First-principles data

When an O atom (neighbours Ga at 1.85 Å (which has 4 O), Ga at 1.87 Å (4 O), Zn at 2.00 Å (3 O), Zn at 2.43 Å (4 O); 3.48 Å from the defect) at an O vacancy (charge 0; the missing O was bonded to 2 Ga and 1 Zn; nearest metals Ga at 1.4 Å, Zn at 1.8 Å, Ga at 2.1 Å, Ga at 3.3 Å and Zn at 3.3 Å) in amorphous Ga-Zn oxide (Ga:Zn = 1:1) is calculated with r2SCAN with a full core hole (remark: such values missed their lab check; a learned potential made the glass), the ΔE_onset (O K-edge XAS, relative to the same atom without the defect) is -0.47 eV and the E_centroid(with defect) − E_centroid(without defect) for the same atom's O K-edge absorption is 0.17 eV.
When an O atom (neighbours Zn at 1.88 Å (which has 3 O), Zn at 1.93 Å (4 O), In at 2.01 Å (4 O); 3.39 Å from the defect) at an O vacancy (charge +2; the missing O was bonded to 2 In and 1 Zn; nearest metals Zn at 2.8 Å, In at 2.9 Å, Zn at 3.2 Å, In at 3.3 Å and Ga at 3.6 Å) in reduced-density amorphous InGaZnO4 (ρ = 5.53 g cm⁻³) is calculated with r2SCAN with a full core hole (remark: such values missed their lab check; a learned potential made the glass), the ΔE_onset (O K-edge XAS, relative to the same atom without the defect) is -0.14 eV and the E_centroid(with defect) − E_centroid(without defect) for the same atom's O K-edge absorption is -0.08 eV.